According to PBEsol on r2SCAN geometries, dissolved Hf in Al3Sc in Pm-3m (rich limits set by the pure elements or spontaneous vacancies, ignoring other compounds) (remark: the same calculation in r2SCAN missed its lab check; this route is in doubt) has an equilibrium activation energy of diffusion by Al vacancies, from its most stable site (Al-rich) of 5.43 eV and an equilibrium activation energy of diffusion by Al vacancies, from its most stable site (Sc-rich) of 2.27 eV.
According to HSE, carbon at the oxygen position (C_O) in monoclinic hafnium oxide in P21/c, No. 14 (charge -1, spin 1/2, on the O site with 4 Hf at a mean 2.20 Å, about C1 symmetry, nucleus: Hf with 6 O at 2.05 to 2.29 Å and 1 C at 2.18 Å, 2.18 Å from the atom with the most spin) (remark: this charge is never the stable one; the isotropic part lacks core polarization) has a principal ¹⁷⁷Hf hyperfine value (smallest in size) of 29.9 MHz, a principal ¹⁷⁷Hf hyperfine value (middle in size) of 32.0 MHz and a principal ¹⁷⁷Hf hyperfine value (largest in size) of 46.9 MHz.
At the r²SCAN level, B at the Σ3 (111)[1-10] symmetric tilt grain boundary in fcc Ir (one solute atom per 0.77 nm²) (remark: not checked against measurements) shows a free-surface segregation energy from an interstitial site in bulk Ir (negative if bound) (solute left where the cleavage finds it) of -0.51 eV.
At the scalar-relativistic Hartree-Fock level, a two-atom system of uncharged Ga and Te in free space (lowest electronic state found, head-on collision, by centre-of-mass energy) (remark: not checked against measurements) shows a distance of closest approach (at 1 eV) of 1.960 Å, a distance of closest approach (at 3 eV) of 1.851 Å, a distance of closest approach (at 10 eV) of 1.651 Å, a distance of closest approach (at 30 eV) of 1.409 Å, a distance of closest approach (at 100 eV) of 1.126 Å and a distance of closest approach (at 300 eV) of 0.893 Å.
According to r²SCAN, an O atom (bonded to 2 In and 2 Zn; 3.94 Å from the defect) at interstitial H (charge -1; as H on metal; nearest metals In at 1.9 Å, In at 1.9 Å, Zn at 2.9 Å, Ga at 3.1 Å and Zn at 3.7 Å) in amorphous InGaZnO4 (cooled at 270 K/ps) (remark: not checked against measurements; a learned potential made the glass; usually not the lowest form at this charge; without the cell's charged background, about 0.2 eV higher per unit of positive charge; with the core hole its sign may differ) has an initial-state O 1s binding-energy shift (relative to its element's mean in the defect-free film) of -0.15 eV and an initial-state O 1s binding-energy shift (relative to the same atom without the defect) of -0.16 eV.
At the r²SCAN level, interstitial C in Mo in Im-3m shows a relaxation volume (216-site supercell) of 8.8 Å³, a distance from the defect atom to the nearest Mo atom of 1.95 Å and a Bader charge of the C defect atom of -1.56 e.
According to r2SCAN+rVV10//rev-vdW-DF2, Co(Me-amd) adsorbed on Co/Si-terminated CoSi2(110) (Me-amd: N,N'-dimethylacetamidinate) (remark: the same calculation in rev-vdW-DF2 missed its lab check) has a formation energy (against Co(s), CH4(g), NH3(g) and H2(g)) of 2.49 eV.
According to CCSD(T)//ωB97X-D3(BJ), the gas-phase ion-pair formation e⁻ + VBr3 → VBr2⁺ + Br⁻ + e⁻ (remark: not checked against measurements; some of this molecule's thresholds have a large triples correction) has a thermochemical threshold energy at 0 K of 8.44 eV.
According to rev-vdW-DF2, GeI4 in solid form (molecular crystal, space group Pa-3, 8 formula units per primitive cell, hypothetical packing copied from the Si analogue) (remark: the crystal's vibrations may need more k-points) has a lowest optical phonon wavenumber at Γ of 14 cm-1.
According to a collision-limit estimate on PBE0-D3(BJ) with Lindemann falloff, the gas-phase reaction Ni(PF3)4 → Ni(PF3)3 + PF3 (remark: not checked against measurements) has a log10 of an upper bound on the rate constant in s⁻¹ (300 °C, in 100 Pa of N2) of 6.2.
According to HSE06 on r2SCAN geometries, a Zn atom (bonded to 4 O; 3.50 Å from the defect) at interstitial H (charge -1; as H on metal; nearest metals In at 1.8 Å, Ga at 2.4 Å, Zn at 2.6 Å, Zn at 2.7 Å and Ga at 3.3 Å) in amorphous In-Ga-Zn oxide (In:Ga:Zn = 1:1:4) (remark: such values missed their lab check; a learned potential made the glass; usually not the lowest form at this charge) has a quadrupole coupling C_Q of ⁶⁷Zn of -18.5 MHz.
At the rev-vdW-DF2 level, the band of the bend of OH bonded to Si (mixed with the motion of the slab's own bonds; Si-O stretch of OH bonded to Si; 2 modes per cell) at the reacting site before the step O-H* + Hf(MeCp)2Me(OMe) → O-Hf(MeCp)2(OMe)* + CH4 on low-cristobalite SiO2(101) (single-silanol coverage: 4.9 nm⁻²) (1.6 nm² cell) (remark: not checked against measurements) shows an infrared intensity (per cell, field normal to the surface) of 11 km/mol.
According to rev-vdW-DF2, Ni(CH3CH(CH3)NC(CH3)NC(CH3)CH3) adsorbed on Ni-terminated δ-Ni2Si(100) (axes b < a < c) has a Ni-N bond length within the adsorbate of 1.92 Å.
At the RPBE//rev-vdW-DF2 level, RuCl(CO)3* dissociation to RuCl(CO)2* + CO* over the Ru/Si-terminated CsCl-type RuSi(110) slab (remark: this method puts whole depositions too far uphill) shows a reaction energy (each species adsorbed separately) of -0.65 eV.
According to DD-RSH-CAM, strontium at the zirconium position (Sr_Zr) in zirconia in Pca21, No. 29 (remark: this charge state isn't settled) has a distance from the Sr atom to its nearest neighbour, O (charge -2) of 2.27 Å and a displacement of the Sr atom from the lattice site (charge -2) of 0.11 Å.
At the rev-vdW-DF2 level, CH3C(CH2)N* on Co/Si-terminated CoSi(100) (remark: this method missed its lab check) shows a formation energy (against CH4(g), NH3(g) and H2(g)) of 2.55 eV.